{"compound": "Ru on S's site in free-standing monolayer 2H-MoS2", "method": "dielectric-dependent range-separated hybrid r2SCAN", "most stable charge with Fermi level in mid gap [e]": 0.00, "highest stable charge [e]": 1, "lowest stable charge [e]": -1}